Simulation summary

formula; case; functional; remark; result
substrate-free HfO2 film with a thickness of 8 cation layers, cut parallel to the (111) plane of the polar Pca21 crystal; P ∥ c, OH⁻(ads) on the P+ face and H⁺(ads) on the P− face, 1 of each per 45 Å² cell; r2SCAN+rVV10; not checked against measurements; "distance between cation planes 1 and 2, counting from the positively polarised side 2.950 Å; distance between cation planes 2 and 3, counting from the positively polarised side 2.934 Å; distance between cation planes 3 and 4, counting from the positively polarised side 2.938 Å; distance between cation planes 4 and 5, counting from the positively polarised side 2.939 Å; distance between cation planes 5 and 6, counting from the positively polarised side 2.938 Å; distance between cation planes 6 and 7, counting from the positively polarised side 2.943 Å"
a free-standing (001) film of 6 cation layers cut from monoclinic (P21/c) ZrO2; with 1 × (3 O replaced by 2 N) on each face per 27 Å² cell; r2SCAN+rVV10; not checked against measurements; "interlayer separation Δz between cation planes 1 and 2 (plane 1 at the surface, two-face average) 2.434 Å; interlayer separation Δz between cation planes 2 and 3 (plane 1 at the surface, two-face average) 2.619 Å; interlayer separation Δz between cation planes 3 and 4 (plane 1 at the surface, two-face average) 2.641 Å"